We ran DFT (PBEsol) on oxygen vacancies in zinc indium gallium oxide (ZnInGaO4) (space group R3m) (ordered crystal model, uncharged defect, O site in a 1 Ga/3 Zn coordination shell) (remark: its small supercell probably lowers the symmetry; a lower structure may have been missed; this charge state may not be the stable one) and found that its d(vac–Zn) for the 2 Zn atoms closest to the vacancy is 1.76 angstrom, its radial distance r from the vacancy centre (3rd nearest Zn atom) is 1.78 angstrom, its distance from the vacancy to the nearest Ga atom is 2.23 angstrom and its d(vac–O) for the 2 O atoms closest to the vacancy is 2.60 angstrom.
We ran r2SCAN meta-GGA on N at a substitutional site paired with Sn at a substitutional site in diamond cubic Si (space group Fd-3m) (net charge -1 e) (remark: such values missed their lab check; one k-point can split like atoms by about 0.3 eV; the frozen core may make Si's shifts 10 to 20% too large) and found that its initial-state chemical shift of the silicon 2p binding energy for one atom 2.3 Å from the centre of the defect, referenced to the perfect lattice is 0.59 eV, its average change in silicon 2p binding energy from its perfect-crystal value for 2 atoms 2.4 Å from the defect center (initial-state approximation) is 0.59 eV, its initial-state chemical shift of the silicon 2p binding energy for one atom 3.4 Å from the centre of the defect, referenced to the perfect lattice is -0.53 eV, its average change in silicon 2p binding energy from its perfect-crystal value for 2 atoms 3.5 Å from the defect center (initial-state approximation) is -0.57 eV, its average change in silicon 2p binding energy from its perfect-crystal value for 5 atoms 3.7 Å from the defect center (initial-state approximation) is -0.09 eV and its average change in silicon 2p binding energy from its perfect-crystal value for 3 atoms 4.4 Å from the defect center (initial-state approximation) is -0.36 eV.
When tricarbonyl(2,3-dimethylbutadiene)ruthenium adsorbed on a full inhibitor layer of bis(dimethylamino)dimethylsilane (bound by SiMe2(NMe2)2 + H* → SiC4H12N* + C2H7N; 0.7 per nm²) on methyl-terminated amorphous SiO2 with residual OH (2.8 Si-CH3 and 1.4 OH per nm²), a model of SiOCH (1.45 nm² periodic slab model) is calculated with HSE06-D3(BJ)//r2SCAN+rVV10 (remark: not checked against measurements; one patch of a glass that a learned potential made; the slab may have a lower form), the non-dissociative adsorption energy (negative if bound) is -0.67 eV.
When the reaction BuSH → C4H9S* + H* (BuSH = butanethiol) on bare Mo(110) (1.12 nm² cell) is calculated with RPBE//r2SCAN+rVV10 (remark: not checked against measurements), the reaction energy from the separated reactants to the adsorbed products is -2.24 eV.